Simulation summary

rev-vdW-DF2//r2SCAN+rVV10 gives the reaction O-Pd(acac)* + H2 → O-PdH* + Hacac (co-reactant's ligand exchange; following O-H* + Pd(acac)2 → O-Pd(acac)* + Hacac; the grafted Pd is bonded to one O and one OH of the surface) on α-cristobalite SiO₂(101) slab with 4.9 single Si–OH groups per square nanometer of surface (simulation cell of area 1.63 nm²) (remark: not checked against measurements) a reactant adsorption energy (negative if bound) of -0.09 eV, an overall reaction energy ΔE (isolated reactants → isolated products) of 1.14 eV, an energy change on going from infinitely separated reactants to surface-bound products, before any desorb of 0.21 eV and an E_des of the gas-phase product of 0.93 eV.
RPBE//r2SCAN+rVV10 predicts that the etch step (*Si)GeF3 + F2(g) → *SiF + GeF4(g) (F2 breaking the last Ge-Si back bond; once the site has reacted with 2 F2; Ge in place of the reacting Si atom) on Si(100)-(2×1), with one F on each dimer atom (1.18 nm² cell) (remark: not checked against measurements) has an adsorption energy before reaction (negative if bound) of 0.14 eV.